## Al<sub>3</sub>CuAu<sub>2</sub>Hf<sub>3</sub> (P31m)
DFT-HSE06 results
density of electronic states g(E) within roughly 0.4 eV on either side of the Fermi level: 0.301 states/eV per atom

## ordered Zr<sub>0.5</sub>Ti<sub>1.5</sub>VC<sub>3</sub> (C2/m), lead atom occupying a vanadium lattice site, 1 in 6
DFT (LDA) results
density of electronic states g(E) within roughly 0.4 eV on either side of the Fermi level: 0.335 states/eV per atom

## cubic Laves phase Co<sub>2</sub>Y
BEEF-vdW results
density of electronic states g(E) within roughly 0.4 eV on either side of the Fermi level: 1.161 states/eV per atom
DOS spin polarization near E<sub>F</sub>: -55.35 %
highest spin magnetic moment among all atomic sites: 1.161 μB

## RuIn2 (P4/mmm), neutral Ru-on-In antisite, 24-atom cell
DFT-r2SCAN results
density of electronic states g(E) within roughly 0.4 eV on either side of the Fermi level: 0.588 states/eV per atom

## Pd<sub>5</sub>Mn (Amm2)
vdW-DF-cx results
density of electronic states g(E) within roughly 0.4 eV on either side of the Fermi level: 1.232 states/eV per atom
highest spin magnetic moment among all atomic sites: 3.783 μB

## Si8C7Ge (Pmm2), neutral Si vacancy (site 3 of 6), 64-atom cell
DFT-r2SCAN results
density of electronic states g(E) within roughly 0.4 eV on either side of the Fermi level: 0.133 states/eV per atom

## Zr4NiZn3 (P4/mmm), Hg substituting for Zn (site 2 of 2), 1 in 12
WC results
density of electronic states g(E) within roughly 0.4 eV on either side of the Fermi level: 0.828 states/eV per atom

## Mg<sub>17</sub>Ba<sub>2</sub> (R-3m)
DFT (LDA) results
density of electronic states g(E) within roughly 0.4 eV on either side of the Fermi level: 0.528 states/eV per atom

## CuNi<sub>4</sub>Ta (F-43m), neutral carbon interstitial, 24-atom cell
rev-vdW-DF2 results
density of electronic states g(E) within roughly 0.4 eV on either side of the Fermi level: 0.676 states/eV per atom

## W<sub>4</sub>TaSi<sub>10</sub> (I4/mmm)
v2-sregTM results
density of electronic states g(E) within roughly 0.4 eV on either side of the Fermi level: 0.172 states/eV per atom

## GaIn<sub>6</sub>Sb<sub>7</sub> (C2/m), mercury atom occupying an indium lattice site (site 1 of 3), 1 in 18
HISS results
density of electronic states g(E) within roughly 0.4 eV on either side of the Fermi level: 0.481 states/eV per atom

## Ag<sub>4</sub>Pt<sub>4</sub>ScY<sub>3</sub> (Cm)
BEEF-vdW results
density of electronic states g(E) within roughly 0.4 eV on either side of the Fermi level: 0.492 states/eV per atom

## HgIn<sub>4</sub>SeTe<sub>2</sub> (P2/m), neutral indium vacancy (next to 1 Hg, 2 Se and 3 Te), 32-atom cell
DFT-HSE06 results
density of electronic states g(E) within roughly 0.4 eV on either side of the Fermi level: 0.310 states/eV per atom

## Al<sub>3</sub>Ir<sub>2</sub>Ca<sub>2</sub> (C2/m)
r2SCAN+SOC results
density of electronic states g(E) within roughly 0.4 eV on either side of the Fermi level: 0.452 states/eV per atom

## Co<sub>7</sub>Rh<sub>5</sub> (P3m1), iridium atom occupying a cobalt lattice site (site 1 of 7), 14.3% Ir
vdW-DF-cx results
density of electronic states g(E) within roughly 0.4 eV on either side of the Fermi level: 1.273 states/eV per atom
DOS spin polarization near E<sub>F</sub>: -8.63 %
net spin magnetisation per cell: 11.34 μB
highest spin magnetic moment among all atomic sites: 1.767 μB

## Al<sub>2</sub>Fe<sub>3</sub>Si (P6<sub>3</sub>/mmc)
DFT (LDA) results
density of electronic states g(E) within roughly 0.4 eV on either side of the Fermi level: 0.761 states/eV per atom
DOS spin polarization near E<sub>F</sub>: -21.43 %
highest spin magnetic moment among all atomic sites: 1.302 μB